First-principles data

BaSr3Ca4Sb4 (Amm2) / PET-OMat-S (machine-learned potential) / transverse sound velocity v_t of the polycrystalline aggregate 2.341 km/s / elastic Debye temperature θ_D 233.6 K
Ca1 Ge1 O5 Si1 (C2/c, #15) / rigid-ion Morse (force field) / transverse sound velocity v_t of the polycrystalline aggregate 4.237 km/s / elastic Debye temperature θ_D 630.8 K
Ag2 Cd1 Mg1 Sc2 Te6 (P1, #1) / PET-OMat-S (machine-learned potential) / transverse sound velocity v_t of the polycrystalline aggregate 1.125 km/s / elastic Debye temperature θ_D 116.3 K
LaSc2In3Te6 (Cm) / PET-OMat-S (machine-learned potential) / transverse sound velocity v_t of the polycrystalline aggregate 1.490 km/s / elastic Debye temperature θ_D 153.5 K
Ba2 Ca1 Mg1 Se6 Zn2 (C2/m, #12) / DFT-PBEsol / transverse sound velocity v_t of the polycrystalline aggregate 1.906 km/s / elastic Debye temperature θ_D 214.6 K
Nb5 W1 (C2/m, #12) / DFT-PBEsol / transverse sound velocity v_t of the polycrystalline aggregate 1.809 km/s / elastic Debye temperature θ_D 237.1 K
Ba3 Cl1 I2 P3 Sr3 (Cm, #8) / DFT-PBEsol / transverse sound velocity v_t of the polycrystalline aggregate 1.990 km/s / elastic Debye temperature θ_D 202.2 K
Mg2Ni3PdAl2 (I4mm) / PET-OMat-S (machine-learned potential) / transverse sound velocity v_t of the polycrystalline aggregate 2.740 km/s / elastic Debye temperature θ_D 382.4 K
Br3 Cl1 K1 Pd1 Tl1 (Pm, #6) / MACE-MPA-0 (machine-learned potential) / transverse sound velocity v_t of the polycrystalline aggregate 1.092 km/s / elastic Debye temperature θ_D 109.1 K
Mg1 Pb2 S3 Se1 Sn1 (Pm, #6) / DFT-PBEsol / transverse sound velocity v_t of the polycrystalline aggregate 2.192 km/s / elastic Debye temperature θ_D 252.7 K
Sr4Ir4CdInSi2 (I4mm) / PET-MAD-S 1.6 (machine-learned potential) / transverse sound velocity v_t of the polycrystalline aggregate 2.174 km/s / elastic Debye temperature θ_D 245.5 K
Au3 Cu1 Nb4 V2 (Amm2, #38) / DFT-PBEsol (remark: doubtful: it relaxed to a cell whose proportions differ from the given one's by over 8%) / transverse sound velocity v_t of the polycrystalline aggregate 2.114 km/s / elastic Debye temperature θ_D 282.3 K